Q: What does r²SCAN give for an O atom (bonded to 2 Ga and 2 Zn; 2.70 Å from the defect) at an O vacancy holding one H (charge +1; as H on metal; the missing O was bonded to 1 In and 3 Zn; nearest metals Zn at 1.9 Å, Zn at 1.9 Å, Zn at 2.3 Å, In at 2.4 Å and Ga at 3.6 Å) in amorphous InGaZnO4 (cooled at 270 K/ps) (remark: not checked against measurements; a learned potential made the glass; without the cell's charged background, about 0.2 eV higher per unit of positive charge; with the core hole its sign may differ)?
A: The initial-state O 1s binding-energy shift (relative to its element's mean in the defect-free film) is 0.14 eV and the initial-state O 1s binding-energy shift (relative to the same atom without the defect) is 0.28 eV.